{"formula": "Ga2SeS2", "sg": "Cc", "xc": "r²SCAN", "n-type DOS effective mass [m0]": 0.26, "electron effective density of states (Nc) at room temperature [per cm³]": 3.3e+18, "gap to the next-higher conduction band [eV]": 0.50, "m_h* [m0]": 1.2, "m*_DOS,h [m0]": 2.7, "N_v at room temperature [per cm³]": 1.1e+20}
{"formula": "AgFeBrCl₃", "sg": "P1, triclinic", "xc": "r2SCAN+U+rVV10", "n-type DOS effective mass [m0]": 7.9, "electron effective density of states (Nc) at room temperature [per cm³]": 5.6e+20, "energy separation to the next conduction band of the same spin [eV]": 0.02, "m_h* [m0]": 5.5, "m*_DOS,h [m0]": 6.0, "N_v at room temperature [per cm³]": 3.7e+20}
{"formula": "ScP₂O₇", "sg": "P2₁, monoclinic", "xc": "r²SCAN", "n-type DOS effective mass [m0]": 9.3, "electron effective density of states (Nc) at room temperature [per cm³]": 7.1e+20, "energy separation to the next conduction band of the same spin [eV]": 0.00, "m_h* [m0]": 5.3, "m*_DOS,h [m0]": 3.7, "N_v at room temperature [per cm³]": 1.8e+20}
{"formula": "Ti₃SBr₆Cl", "sg": "P3m1, trigonal", "xc": "r2SCAN+U+rVV10", "n-type DOS effective mass [m0]": 6.9, "electron effective density of states (Nc) at room temperature [per cm³]": 4.6e+20, "energy separation to the next conduction band of the same spin [eV]": 0.09, "m_h* [m0]": 17, "m*_DOS,h [m0]": 14, "N_v at room temperature [per cm³]": 1.4e+21}
{"formula": "Cs₂NbOCl₅", "sg": "I4mm, tetragonal", "xc": "r2SCAN+rVV10", "n-type DOS effective mass [m0]": 2.8, "electron effective density of states (Nc) at room temperature [per cm³]": 1.2e+20, "gap to the next-higher conduction band [eV]": 1.48, "m_h* [m0]": 3.1, "m*_DOS,h [m0]": 4.7, "N_v at room temperature [per cm³]": 2.5e+20}
{"formula": "Sr₈AuAs₅", "sg": "I4̄, tetragonal", "xc": "r2SCAN+rVV10", "n-type DOS effective mass [m0]": 6.8, "electron effective density of states (Nc) at room temperature [per cm³]": 4.5e+20, "gap to the next-higher conduction band [eV]": 0.09, "m_h* [m0]": 1.4, "m*_DOS,h [m0]": 3.1, "N_v at room temperature [per cm³]": 1.3e+20}
{"formula": "CuAlGeS₄", "sg": "I4̄, tetragonal", "xc": "r²SCAN", "n-type DOS effective mass [m0]": 0.97, "electron effective density of states (Nc) at room temperature [per cm³]": 2.4e+19, "gap to the next-higher conduction band [eV]": 0.82, "m_h* [m0]": 2.0, "m*_DOS,h [m0]": 9.2, "N_v at room temperature [per cm³]": 7e+20}
{"formula": "Tl₂AgVCl₆", "sg": "C2/m, monoclinic", "xc": "r2SCAN+U+rVV10", "n-type DOS effective mass [m0]": 7.6, "electron effective density of states (Nc) at room temperature [per cm³]": 5.2e+20, "energy separation to the next conduction band of the same spin [eV]": 1.23, "m_h* [m0]": 11, "m*_DOS,h [m0]": 10, "N_v at room temperature [per cm³]": 8.5e+20}